r²SCAN run on single C atom inserted into amorphous Ru₇₂B₂₈, in one cell, at the highest saddle of the easiest endless path, with nearby atoms Ru 1.92, Ru 1.96, Ru 2.01, Ru 2.03, Ru 2.05 Å away, without zero-point energy (remark: not checked against measurements; a site's energy may be too low, if the glass itself settled; a most stable site has a host atom moved to another place, and a lower one may have been missed; for H in metallic glasses such barriers are mostly above the measured ones; a learned potential made the glass) finished: activation barrier for diffusion = 1.94 eV